Simulation summary

[r²SCAN] Na4BiVO6 (sodium bismuth vanadium oxide) [C2/c, #15]: total magnetic moment per atom = 0.00 Bohr magnetons per atom
[PET-OMat-S (machine-learned potential)] InGaP2 [P3m1], +1.6% biaxial strain in the (0001) plane, other dimensions held: lowest q = 0 optical phonon frequency ν_opt (minus sign if imaginary) = 62.55 1/cm